{"compound": "ScGeBiTe4", "space_group": "R3m", "system": "sheet, 2 layers", "method": "optB88-vdW", "remark": "doubtful", "work function Φ [eV]": 6.0}
{"compound": "N4 Nb2 Ta1 Ti1(1 1 0) surface", "space_group": "P4mm", "system": "10.8 Å film", "method": "r²SCAN", "remark": "doubtful", "work function Φ [eV]": 2.9}
{"compound": "Zr3Ga3Al", "system": "(100) film, about 10 Å thick (on the ordered crystal's own axes)", "method": "HSE06", "work function Φ [eV]": 3.7}
{"compound": "C1 Hf2 N2 Nb1(1 1 0) surface", "space_group": "I4mm", "system": "9.0 Å film", "method": "r²SCAN", "work function Φ [eV]": 2.7}
{"compound": "S1 Se5 Sn5(1 0 0) surface", "space_group": "C2/m", "system": "12.2 Å film", "method": "HSE06", "work function Φ [eV]": 5.3}
{"compound": "Ca3AgIn2", "space_group": "P4/mmm", "system": "(110) surface, 10.5 Å film", "method": "r2SCAN+SOC", "work function Φ [eV]": 3.0}
{"compound": "Al3 Zn1", "system": "(110)-oriented film, about 8 Å thick ({100} on the underlying cubic axes)", "method": "rev-vdW-DF2", "work function Φ [eV]": 4.4}
{"compound": "Au4Cu2Zn3", "system": "(001) film, about 12 Å thick (on the ordered crystal's own axes), with Cd for the outermost Au", "method": "vdW-DF-cx", "work function Φ [eV]": 3.9}
{"compound": "Hf4FePt", "space_group": "P4/mcc", "system": "(101) surface, 4.2 Å film", "method": "r²SCAN", "work function Φ [eV]": 3.7}
{"compound": "Co4 Ni1(0 0 1) surface", "space_group": "Immm", "system": "6.1 Å film", "method": "PBEsol", "work function Φ [eV]": 4.6}
{"compound": "Rh1 Ta5(1 1 0) surface", "space_group": "P4/mmm", "system": "6.9 Å film", "method": "r²SCAN", "work function Φ [eV]": 4.6}
{"compound": "Hf1 Ir2 Y1(1 1 0) surface", "space_group": "P4/mmm", "system": "4.5 Å film", "method": "r²SCAN", "work function Φ [eV]": 3.7}
{"compound": "Co1 Fe2 Mn1(11-20) surface", "space_group": "P-6m2", "system": "6.1 Å film", "method": "vdW-DF-C09", "remark": "doubtful", "work function Φ [eV]": 4.0}
{"compound": "C1 Zr2(10-11) surface", "space_group": "R-3m", "system": "11.3 Å film", "method": "HSE06", "work function Φ [eV]": 3.0}
{"compound": "Au6Ag5In", "space_group": "Immm", "system": "(001) surface, 6.1 Å film", "method": "r²SCAN", "work function Φ [eV]": 4.7}
{"compound": "Mn2Fe3Co2", "system": "(110) film, about 11 Å thick (on the ordered crystal's own axes)", "method": "EV93", "work function Φ [eV]": 4.1}
{"compound": "Mo2 V1(0 0 1) surface", "space_group": "I4/mmm", "system": "13.8 Å film", "method": "MVS", "work function Φ [eV]": 3.9}
{"compound": "Mo1 Pt5(10-10) surface", "space_group": "P-62m", "system": "8.3 Å film", "method": "r²SCAN", "work function Φ [eV]": 5.3}
{"compound": "Ni2 V1 Zn1(1 1 0) surface", "space_group": "P4/mmm", "system": "3.6 Å film", "method": "PBEsol", "work function Φ [eV]": 4.5}
{"compound": "C1 N3 Nb2 Ta2(11-20) surface", "space_group": "P-3m1", "system": "6.1 Å film", "method": "optB88-vdW", "work function Φ [eV]": 4.2}
{"compound": "Heusler TiPd2Al(1 1 0) surface", "space_group": "Fm-3m", "system": "19.7 Å film", "method": "HSE06", "work function Φ [eV]": 4.2}
{"compound": "Rh5 Ru1 Y6(0 1 0) surface", "space_group": "Cmmm", "system": "7.2 Å film", "method": "PBEsol", "work function Φ [eV]": 3.9}
{"compound": "Hg1 Pd1(0 0 1) surface", "space_group": "P213", "system": "13.0 Å film", "method": "r²SCAN", "work function Φ [eV]": 4.5}
{"compound": "CoAgCu", "space_group": "C2/m", "system": "(001) surface, 13.5 Å film", "method": "HSE06", "work function Φ [eV]": 4.0}
{"compound": "Ag3 Ga3 Mg1(10-11) surface", "space_group": "R-3m", "system": "12.6 Å film", "method": "HSE06", "work function Φ [eV]": 4.3}
{"compound": "Ga1 Ni2 Sb1 Zr2(1 1 0) surface", "space_group": "I-42d", "system": "8.4 Å film", "method": "LDA", "work function Φ [eV]": 4.1}
{"compound": "Pd2 Pt8 Rh1(0 0 1) surface", "space_group": "C2/m", "system": "11.9 Å film", "method": "r²SCAN", "work function Φ [eV]": 5.1}
{"compound": "Ag1 Au2 Sr1 Zn2(10-10) surface", "space_group": "P-3m1", "system": "15.4 Å film", "method": "HSE06", "work function Φ [eV]": 4.0}
{"compound": "Co1 Cu4 Pt2(0 1 0) surface", "space_group": "Immm", "system": "3.6 Å film", "method": "r²SCAN", "work function Φ [eV]": 4.8}
{"compound": "B1 Ni1 Ta1(0 0 1) surface", "space_group": "Cmcm", "system": "7.6 Å film", "method": "r²SCAN", "work function Φ [eV]": 4.4}
{"compound": "Cr1 Pt5", "system": "(010)-oriented film, about 12 Å thick, with Ir for the outermost Pt", "method": "r²SCAN", "remark": "doubtful", "work function Φ [eV]": 5.5}
{"compound": "Al1 Ir1 Mg1 Ti1(1 1 0) surface", "space_group": "F-43m", "system": "13.1 Å film", "method": "PBEsol", "work function Φ [eV]": 4.1}